Calculated properties

Compound  Symmetry  System  Functional  Volume [Å³/atom]
LiMoPO5  Pnma, #62  -  DFT (LDA)  11
GaB3N4  C2/m, #12  -  r2SCAN+D3(BJ)  10
Mo3InSe3  P6_3/m, #176  -3% uniaxial strain along [11-20]  DFT-PBE  23
WCrO6  P4/mmm, #123  -  DFT-PBE  13
V4C  Pm-3m, #221  -  PET-MAD-S 1.6 (machine-learned potential)  12
ordered InP0.5As0.5  R3m, #160  -  DFT-PBE  28
CoNiSi4  P4/mmm, #123  +2% uniaxial strain along [001]  DFT-PBE  13
AuNiO2  P-4m2, #115  +3.6% uniaxial strain along [110]  PET-OMat-S (machine-learned potential)  13
ordered Zr0.75Ti0.25O2  I-42m, #121  +2% biaxial strain in the (001) plane  PET-OMat-S (machine-learned potential)  12
V2SbO6  P4_2nm, #102  -  PBE+U  11
ordered Ge0.75Si0.25  P-6m2, #187  -1% uniaxial strain along [0001]  Tersoff (force field)  22
Sc3AlN4  R-3m  -0.8% uniaxial strain along [0001]  DFT-PBEsol  10